Computed values

We ran B3LYP-D4/C-PCM on Sn(CH3)(OH)2-OSn(OH)2CH3 in an aqueous medium (unreacted, with the bond to be attacked shown as a dash) and found that its r(Sn–O_leaving) is 2.002 Å.

When the reaction SiCl2F* → SiCl2* + F* on Si-terminated NiSi2(111) is calculated with rev-vdW-DF2 (remark: not checked against measurements), the reaction energy relative to isolated adsorbed species, without coadsorbate interactions is 0.18 eV.

When the band of the antisymmetric C-H stretch of CH3 bonded to N (the lower in wavenumber of 2 such; 3 modes per cell) at the reacting site after the step N-H* + Hf(NMe2)4 → N-Hf(NMe2)3* + HNMe2 on β-Si3N4(0001) with 6.0 NH2/nm² and 6.0 NH/nm² (supercell cross-section 1.5 nm²) is calculated with rev-vdW-DF2 (remark: such values missed their lab check in r2SCAN+rVV10; the product may have lower forms), the intensity-weighted average harmonic wavenumber is 2847 cm^-1.

We ran binary-encounter-Bethe (BEB) theory on Hartree-Fock orbitals with an ωB97M-V threshold on gaseous TeF (name: tellurium monofluoride) (remark: not checked against measurements) and found that its total electron-impact ionization cross section at 10 eV is 0.177 Å², its total electron-impact ionization cross section at 12 eV is 0.741 Å², its total electron-impact ionization cross section at 15 eV is 1.55 Å², its total electron-impact ionization cross section at 20 eV is 2.69 Å², its total electron-impact ionization cross section at 30 eV is 4.28 Å² and its total electron-impact ionization cross section at 50 eV is 5.39 Å².

When Zr on W's site in 2H-WSe2 (space group P63/mmc) is calculated with HSE06, the zero-phonon line for electron capture in charge state -1 is 0.77 eV, the reorganization energy for electron capture by the q = -1 defect is 0.02 eV, the peak photon energy emitted if electron capture by the -1 charge state is radiative is 0.75 eV and the full width at half maximum of the emission band at 300 K for electron capture at charge -1 is 0.07 eV.

When gaseous InF⁻ (doublet, anion of: indium monofluoride) is calculated with ωB97X-D3(BJ), the In–F distance is 2.072 Å.

When CH2C(C)CH2 on Si-terminated tetragonal MoSi2(112) is calculated with r2SCAN+rVV10//rev-vdW-DF2 (remark: the same calculation in rev-vdW-DF2 missed its lab check), the formation energy referenced to gas-phase CH4 and H2 is 4.30 eV.

We ran PBE0-D3(BJ)//ωB97X-D3(BJ) on F atom loss from gaseous MoOF2 to form MoOF (remark: not checked against measurements) and found that its BDE at 0 K is 5.44 eV.

When the reaction HexSH → C6H13S* + H* (HexSH = hexanethiol) on bare Ru(0001) (1.01 nm² cell) is calculated with r2SCAN+rVV10 (remark: not checked against measurements), the energy of the adsorbed products relative to the separated reactants is -3.76 eV.

We ran PBE0-D3(BJ) on gaseous WMeF5 and found that its W-C bond length (central atom to ligand) is 2.106 Å, its shortest centre–ligand W–F bond length is 1.838 Å, its maximum W-F distance between the central atom and its ligands is 1.850 Å, its intrinsic atomic orbital charge on the central W is 2.35 e and its Q_Bader of the central W is 3.28 e.

We ran RPBE//r2SCAN+rVV10 on the etch step *WOCl + *Cl → WOCl2(g) (the W is an adatom, and takes Cl from the terrace) on W(110) whose terrace holds 0.9 Cl atoms per nm² (1.13 nm^2 surface supercell) (remark: not checked against measurements) and found that its reaction energy with the products still adsorbed is 0.72 eV and its ΔE_rxn with the product adsorbed in its lowest-energy form found is 0.71 eV.

When an O atom (bonded to 3 In; 3.88 Å from the defect) at an O vacancy holding one H (charge -1; as H on metal; the missing O was bonded to 3 In; nearest metals In at 2.0 Å, In at 2.0 Å, In at 2.2 Å, In at 3.3 Å and In at 3.8 Å) in amorphous In-Zn oxide (In:Zn = 2:1) is calculated with r2SCAN (remark: such values missed their lab check; a learned potential made the glass; the structure isn't a minimum in HSE06; it may ionize in a larger cell; metals trap two of the electrons, and in HSE06 such forms are almost never as stable as charge +1; includes a lasting rearrangement of the glass), the NQCC C_Q for ¹⁷O is 4.03 MHz and the η (EFG) is 0.60.

We ran r2SCAN with a full core hole on the mean spectrum of 8 random O atoms in amorphous In-Ga-Zn oxide (In:Ga:Zn = 5:1:6) (defect-free, quenched sample 4, 1 eV broadening, energy scale calibrated to ZnO's measured peak) (remark: not checked against measurements; a learned potential made the glass) and found that its oxygen K-edge photoabsorption cross section at peak 1 of 2 is 0.87 Mb and its cross section at the 2nd of 2 maxima in the O K-edge NEXAFS is 0.88 Mb.

We ran LAK ΔSCF on r2SCAN geometries on a Zn atom (with a share of the trapped electrons; neighbours O at 1.99, 2.00 and 2.12 Å; nearest metal Zn at 2.46 Å; 1.77 Å from the defect) at an O vacancy holding one H (charge -1; as H on metal; the missing O was bonded to 4 Zn; nearest metals Zn at 1.4 Å, Zn at 1.6 Å, Zn at 1.8 Å, Zn at 2.2 Å and Zn at 3.6 Å) in non-crystalline Ga-Zn oxide of metal composition Ga:Zn = 1:5 (remark: not checked against measurements; a learned potential made the glass; metals trap two of the electrons, and in HSE06 such forms are almost never as stable as charge +1; without the cell's charged background, about 0.2 eV higher per unit of positive charge) and found that its Zn 2p core-level binding energy shift relative to the Zn average in the defect-free film is 0.20 eV.

We ran PBE0-D3(BJ) on the gas-phase reaction SiH3F → SiH2 + HF (remark: not checked against measurements; the saddle lies below the separated products) and found that its one-step enthalpy of the transition state relative to the reactants at 298 K is 350.3 kJ mol⁻¹ and its single-step entropy of activation, ΔS‡, at 298 K and 1 bar is 15 J/(mol K).

When an O atom (bonded to 3 In; 3.80 Å from the defect) at an O vacancy holding one H (charge +1; as H on metal; the missing O was bonded to 2 In and 1 Zn; nearest metals In at 2.0 Å, In at 2.1 Å, Zn at 2.2 Å, Zn at 3.1 Å and Ga at 3.2 Å) in low-density amorphous structure of InGaZnO4 at 5.24 grams per cubic centimetre is calculated with r2SCAN (remark: not checked against measurements; a learned potential made the glass; without the cell's charged background, about 0.2 eV higher per unit of positive charge; with the core hole its sign may differ), the ΔE_B(O 1s, initial state) with respect to the pristine-film O average is -0.50 eV and the initial-state contribution to the O 1s binding energy shift, referenced to the same atom with no defect present is -0.18 eV.